Ag4 Rh1 Sc5 [P4/mmm, #123], (1 0 1) surface plane, 13.0 Å slab by r²SCAN → average nearest-neighbor distance ⟨d_NN⟩ 2.814 angstrom, separation of the film's two opposite outermost atomic planes 12.64 angstrom, shortest nearest-neighbor distance 2.524 angstrom
Al2 As1 B2 N3 [Cm, #8], (0 1 0) surface plane, 6.6 Å slab by r²SCAN → average nearest-neighbor distance ⟨d_NN⟩ 1.605 angstrom, separation of the film's two opposite outermost atomic planes 6.104 angstrom, shortest nearest-neighbor distance 1.352 angstrom
Cs4 O4 Ru1 [I4/m, #87], (0 0 1) surface plane, 8.8 Å slab by HSE06 (remark: not the ground state) → average nearest-neighbor distance ⟨d_NN⟩ 2.243 angstrom, separation of the film's two opposite outermost atomic planes 6.170 angstrom, shortest nearest-neighbor distance 1.885 angstrom
Cu1 Mo1 Ti1 [P4/nmm, #129], (1 0 0) surface plane, 6.2 Å slab by r²SCAN → average nearest-neighbor distance ⟨d_NN⟩ 2.533 angstrom, separation of the film's two opposite outermost atomic planes 4.564 angstrom, shortest nearest-neighbor distance 2.476 angstrom
Cd3 Se4 Sn1 [I-42m, #121], (1 0 0) surface plane, 9.4 Å slab by HSE06 → average nearest-neighbor distance ⟨d_NN⟩ 2.576 angstrom, separation of the film's two opposite outermost atomic planes 9.388 angstrom, shortest nearest-neighbor distance 2.454 angstrom
I6 Sn1 Sr2 [C2/m, #12], 2D sheet, 1-layer by HSE06+D3 → average nearest-neighbor distance ⟨d_NN⟩ 3.240 angstrom, distance between the outermost atomic planes 3.629 angstrom, a-axis length 4.701 angstrom, cell length b 24.51 angstrom
B1 NdN, (1 1 0) surface plane, 8.8 Å slab by PBEsol → average nearest-neighbor distance ⟨d_NN⟩ 2.321 angstrom, separation of the film's two opposite outermost atomic planes 6.942 angstrom, shortest nearest-neighbor distance 2.245 angstrom
BiAs3S6 [P21/m], sheet, 2 layers by r2SCAN+D3(BJ) → average nearest-neighbor distance ⟨d_NN⟩ 2.388 angstrom, distance between the outermost atomic planes 18.93 angstrom, mean layer spacing 9.372 angstrom